Computed values

When O4 Rh1 Ta1 (Cmmm) is calculated with r2SCAN, the Bader volume averaged over Rh sites is 11.7 Å³, the Bader volume averaged over Ta sites is 9.2 Å³ and the Bader volume averaged over O sites is 11.5 Å³.

When Ir1 Sc1 Zn2 (Pmmn) is calculated with r2SCAN, the Bader volume averaged over Sc sites is 10.0 Å³, the Bader volume averaged over Ir sites is 23.2 Å³ and the Bader volume averaged over Zn sites is 13.9 Å³.

When SrCa2Ti2O7 (P42/mnm) is calculated with r2SCAN, the Bader volume averaged over Sr sites is 15.3 Å³, the Bader volume averaged over Ca sites is 11.9 Å³, the Bader volume averaged over Ti sites is 6.7 Å³ and the Bader volume averaged over O sites is 13.4 Å³.

When Ca1 Np4 O12 (C2/m) is calculated with r2SCAN+U, the Bader volume averaged over Ca sites is 11.7 Å³, the Bader volume averaged over Np sites is 15.3 Å³ and the Bader volume averaged over O sites is 16.2 Å³.

We ran r2SCAN+rVV10 on kaolinite (Al$_{2}$Si$_{2}$O$_{5}$(OH)$_{4}$) and found that its Bader volume averaged over Al sites is 3.2 Å³, its Bader volume averaged over H sites is 2.3 Å³, its Bader volume averaged over Si sites is 2.7 Å³ and its Bader volume averaged over O sites is 15.5 Å³.

When Cr4 Cu1 Hg1 S8 (F-43m) is calculated with r2SCAN, the Bader volume averaged over Cu sites is 14.3 Å³, the Bader volume averaged over Hg sites is 22.7 Å³, the Bader volume averaged over Cr sites is 9.7 Å³ and the Bader volume averaged over S sites is 22.5 Å³.

When Ag1 Ba2 Pu1 S5 (Cmc2$_{1}$) is calculated with r2SCAN+rVV10, the Bader volume averaged over Ag sites is 20.0 Å³, the Bader volume averaged over Ba sites is 25.8 Å³, the Bader volume averaged over Pu sites is 18.8 Å³ and the Bader volume averaged over S sites is 28.5 Å³.

When Au1 Ba2 Pd1 (Fm-3m) is calculated with r2SCAN, the Bader volume averaged over Ba sites is 26.8 Å³, the Bader volume averaged over Pd sites is 33.2 Å³ and the Bader volume averaged over Au sites is 34.1 Å³.

When Au12 Mn1 Pd6 (R-3) is calculated with r2SCAN, the Bader volume averaged over Mn sites is 9.9 Å³, the Bader volume averaged over Pd sites is 15.3 Å³ and the Bader volume averaged over Au sites is 18.5 Å³.

When Gd1 O4 Pd2 (I4$_{1}$/a) is calculated with r2SCAN, the Bader volume averaged over Gd sites is 13.7 Å³, the Bader volume averaged over Pd sites is 13.5 Å³ and the Bader volume averaged over O sites is 10.9 Å³.

We ran r2SCAN+U on NH4FeBP2O8(OH) (P21/c) and found that its Bader volume averaged over N sites is 15.4 Å³, its Bader volume averaged over H sites is 2.8 Å³, its Bader volume averaged over Fe sites is 7.4 Å³, its Bader volume averaged over B sites is 1.1 Å³, its Bader volume averaged over P sites is 2.7 Å³ and its Bader volume averaged over O sites is 15.3 Å³.

We ran r2SCAN+rVV10 on Rb2USb2Se6 (C2/m) and found that its Bader volume averaged over Rb sites is 29.5 Å³, its Bader volume averaged over U sites is 21.1 Å³, its Bader volume averaged over Sb sites is 22.3 Å³ and its Bader volume averaged over Se sites is 37.1 Å³.

When Ag1 Ca1 O9 P3 (P-1) is calculated with r2SCAN, the Bader volume averaged over Ag sites is 19.0 Å³, the Bader volume averaged over Ca sites is 11.7 Å³, the Bader volume averaged over P sites is 2.9 Å³ and the Bader volume averaged over O sites is 15.4 Å³.

When Nb2 Pt1 Ti1 (Ama2) is calculated with r2SCAN, the Bader volume averaged over Ti sites is 10.6 Å³, the Bader volume averaged over Nb sites is 16.0 Å³ and the Bader volume averaged over Pt sites is 24.6 Å³.

When ScCo6Ge4 (P-6m2) is calculated with r2SCAN, the Bader volume averaged over Sc sites is 11.0 Å³, the Bader volume averaged over Co sites is 12.0 Å³ and the Bader volume averaged over Ge sites is 14.7 Å³.

We ran r2SCAN+rVV10 on BaSn3Sb4 (Pnma) and found that its Bader volume averaged over Ba sites is 27.7 Å³, its Bader volume averaged over Sn sites is 30.7 Å³ and its Bader volume averaged over Sb sites is 37.5 Å³.

When Y1 Zn17 Zr1 (R3m) is calculated with r2SCAN, the Bader volume averaged over Y sites is 16.1 Å³, the Bader volume averaged over Zr sites is 17.0 Å³ and the Bader volume averaged over Zn sites is 14.9 Å³.

When C$_{9}$H$_{3}$Cl$_{3}$N$_{4}$O$_{5}$ (P2$_{1}$) is calculated with r2SCAN+rVV10, the Bader volume averaged over C sites is 8.8 Å³, the Bader volume averaged over H sites is 5.3 Å³, the Bader volume averaged over O sites is 15.8 Å³, the Bader volume averaged over N sites is 11.1 Å³ and the Bader volume averaged over Cl sites is 27.2 Å³.

When Ba2 Mg6 Zn3 (P-62m) is calculated with r2SCAN, the Bader volume averaged over Ba sites is 30.9 Å³, the Bader volume averaged over Mg sites is 17.8 Å³ and the Bader volume averaged over Zn sites is 45.2 Å³.

When RbAgCoBr4 (P21/m) is calculated with r2SCAN+U+rVV10, the Bader volume averaged over Rb sites is 29.3 Å³, the Bader volume averaged over Ag sites is 21.1 Å³, the Bader volume averaged over Co sites is 13.2 Å³ and the Bader volume averaged over Br sites is 36.4 Å³.

When Ge2 La1 Nb1 Ru1 (I-4m2) is calculated with r2SCAN, the Bader volume averaged over La sites is 21.6 Å³, the Bader volume averaged over Nb sites is 15.7 Å³, the Bader volume averaged over Ru sites is 20.9 Å³ and the Bader volume averaged over Ge sites is 20.3 Å³.

We ran r2SCAN on Cs3Tl(SeO4)2 (P-3m1) and found that its Bader volume averaged over Cs sites is 35.9 Å³, its Bader volume averaged over Tl sites is 27.5 Å³, its Bader volume averaged over Se sites is 8.6 Å³ and its Bader volume averaged over O sites is 18.3 Å³.

We ran r2SCAN on MnAl5 (I4/mcm) and found that its Bader volume averaged over Mn sites is 26.3 Å³ and its Bader volume averaged over Al sites is 14.3 Å³.

When Ge14 P3 Si15 (P1) is calculated with r2SCAN, the Bader volume averaged over Ge sites is 22.3 Å³, the Bader volume averaged over Si sites is 18.8 Å³ and the Bader volume averaged over P sites is 25.6 Å³.